Formula, Symmetry, System, Method, Remark, Result
methyl-terminated OSG (SiCOH) with Me/Si = 1.0 (Si₂₂C₂₂O₃₃H₆₆ cell), -, "reaction Si-O + H2S → Si-SH + H-O of one molecule with one Si-O bond, at one 1.63 Å bond picked for a low transition state, with the attacked Si bonded to 3 O and 1 C, and the leaving O to 2 Si at an angle of 132° to the bond, before the molecule comes", r2SCAN+rVV10, the glass is a bond-switching model, net charge on the attacked Si by Bader partitioning 3.16 e; QTAIM charge of the leaving O atom -1.64 e
"freestanding (100)-oriented ZrO₂ thin film 6 cation layers thick, cut from the ferroelectric orthorhombic Pca2_1 phase", -, "c-polar, 1×2 surface cell (51 Å²), clean faces, 2 Dy_Zr + 1 V_O, in the middle of the film", PBEsol on r2SCAN+rVV10 geometries, not checked against measurements; the doped film is only metastable; includes a rearrangement of a face, "incorporation energy per Dy dopant from C-type Dy₂O₃, with monoclinic ZrO₂ as by-product 0.515 eV per Dy; absolute change on doping in the vacuum-level difference between the two faces 0.29 eV"
4H-SiC, P63mc, "N on C's site next to a vacancy of C, on the hexagonal site of C and the quasi-cubic site of C, net spin 0 μB at charge +1 and 1 μB at charge 0, in a metastable form at charge 0", HISS, "from an extrapolated curve; such barriers missed their lab check, and real ones can be far lower", classical electron capture barrier at charge +1 from the configuration coordinate diagram 0.14 eV
"elementary step RhCl₃* → RhCl₂* + Cl* on RhAl(110) (Al/Rh termination, Rh precoverage 15.8 nm⁻²)", -, simulation cell of 1.01 nm² in the surface plane, harmonic transition-state theory on r2SCAN+rVV10//rev-vdW-DF2, "the same calculation in rev-vdW-DF2 missed its lab check on clean surfaces' barriers; the surface itself rearranges; may be too fast, as any rise to the separated fragments isn't counted", base-10 logarithm of the reactive sticking coefficient at 300 °C 0.0